r²SCAN+rVV10 gives a surface Zr atom (bonded to 8 O; 1.9 Å below the adsorbate-free surface's top heavy atom) beside intact adsorbed Si(nPr)(OMe)3 on hydroxylated monoclinic ZrO₂(1̄11) surface (4.5 bridging OH/nm²) (surface coverage 0.75 nm⁻²) (remark: a bond of the surface opens) a smallest bond length d(Zr–O) of 2.08 Å and a Zr-O bond length (max) of 2.31 Å.